{"compound": "GeSi7TaW3", "space_group": "Cm, no. 8", "method": "DFT (PBE)", "theoretical band gap [eV]": 0.0}